Task: estimate the DFT-PBEsol result for tetragonal LiPd2Sn2 (space group #129) (remark: doubtful).
Answer: density of states N(E) averaged over approximately E_F ± 0.2 eV 0.389 states/eV per atom

Task: estimate the DFT (LDA) result for rhombohedral Nb3V3Sn2 (space group #155) (ε_biax = +0.8% in the (0001) plane).
Answer: density of states N(E) averaged over approximately E_F ± 0.2 eV 1.323 states/eV per atom, energy relative to the unstrained structure 0.894 meV per atom and ⟨σ_∥⟩ (tension positive) 1.624 GPa

Q: What does DFT-PBEsol give for face-centered cubic elemental tantalum?
A: The density of states N(E) averaged over approximately E_F ± 0.2 eV is 1.209 states/eV per atom and the mean carrier speed at the Fermi energy is 5.678 10⁵ m/s.

Q: What does DFT-PBEsol give for hexagonal HfMoN2 (space group #187) (pressure: 6 GPa)?
A: The density of states N(E) averaged over approximately E_F ± 0.2 eV is 0.276 states/eV per atom and the mean carrier speed at the Fermi energy is 2.598 10⁵ m/s.

Q: What does DFT-PBE give for orthorhombic Au4GeSiSb4 (space group #38) (at the lattice parameters of Au4PbSiSb4) (remark: doubtful)?
A: The density of states N(E) averaged over approximately E_F ± 0.2 eV is 0.479 states/eV per atom.

Q: What does DFT-PBE give for tetragonal CuO (copper monoxide) (space group #131) ((001) biaxial strain, ε_∥ = +2.4%, ε_⊥ = 0)?
A: The density of states N(E) averaged over approximately E_F ± 0.2 eV is 0.548 states/eV per atom and the mean carrier speed at the Fermi energy is 3.020 10⁵ m/s.

Task: estimate the DFT-r2SCAN result for D022 TiAl3 (space group I4/mmm) (at 3 GPa).
Answer: density of states N(E) averaged over approximately E_F ± 0.2 eV 0.391 states/eV per atom and mean carrier speed at the Fermi energy 5.098 10⁵ m/s

Q: What does DFT-r2SCAN give for hexagonal V2CGe (space group #194) (at the lattice parameters of Cr2CGe)?
A: The density of states N(E) averaged over approximately E_F ± 0.2 eV is 0.563 states/eV per atom.

Task: estimate the rev-vdW-DF2 result for trigonal Ge2ScGaTe5 (space group #156).
Answer: density of states N(E) averaged over approximately E_F ± 0.2 eV 0.413 states/eV per atom

Task: estimate the DFT-r2SCAN result for orthorhombic Pt2Pd4GeSi2 (space group #38) (uniaxial strain ∥ [001]: -1.6%).
Answer: density of states N(E) averaged over approximately E_F ± 0.2 eV 0.216 states/eV per atom

Q: What does DFT-PBE give for hexagonal ZrTiVN (space group #187)?
A: The density of states N(E) averaged over approximately E_F ± 0.2 eV is 1.137 states/eV per atom.

Q: What does revPBE give for Ca2AgSn (space group Amm2) (+2.4% biaxial strain in the (100) plane) (remark: doubtful: the k-mesh, or the interpolation on it, may be too coarse)?
A: The density of states N(E) averaged over approximately E_F ± 0.2 eV is 0.561 states/eV per atom and the mean carrier speed at the Fermi energy is 4.227 10⁵ m/s.

Q: What does DFT-PBEsol give for rocksalt yttrium monoantimonide?
A: The density of states N(E) averaged over approximately E_F ± 0.2 eV is 0.149 states/eV per atom, the VRH shear modulus G is 36.67 GPa, the Hill-averaged Young's modulus is 92.69 GPa, the elastic constant C11 is 162.2 GPa, the elastic constant C12 is 17.01 GPa and the elastic constant C44 is 22.34 GPa.

Task: estimate the LAK result for monoclinic WMoN (space group #10) ([010], [100] shear strain component = +3%).
Answer: density of states N(E) averaged over approximately E_F ± 0.2 eV 0.525 states/eV per atom

Q: What does DFT-PBEsol give for monoclinic W3Re (space group #10) (ε_biax = -1% in the (001) plane)?
A: The density of states N(E) averaged over approximately E_F ± 0.2 eV is 0.707 states/eV per atom, the mean carrier speed at the Fermi energy is 6.205 10⁵ m/s, the energy relative to the unstrained structure is 5.691 meV per atom and the ⟨σ_∥⟩ (tension positive) is -5.941 GPa.

Q: What does SCAN give for AlB2-type hafnium diboride (space group #191) (uniaxial strain ∥ [0001]: +1.6%)?
A: The density of states N(E) averaged over approximately E_F ± 0.2 eV is 0.096 states/eV per atom, the energy relative to the unstrained structure is 2.776 meV per atom and the uniaxial stress (tension positive) is 6.502 GPa.